First-principles data

We ran DFT-PBEsol on WMoReO9 in P3m1 (remark: doubtful: it includes the strain energy of another functional's geometry) and found that its ΔH_mix relative to ReW2O9 (P-3m1) and ReMo2O9 (P-3m1) is -0.464 meV/atom.